DFT results

When Cu impurity at the bcc-Mo Σ19(116)[1-10] STGB (solute on the Mo site 1.9 Å away from the interface plane, boundary area of 0.61 nm² per solute atom) is calculated with r2SCAN (remark: this method missed its lab check), the solute segregation energy, referenced to a substitutional site in bulk Mo (negative values favour segregation) is -0.61 eV.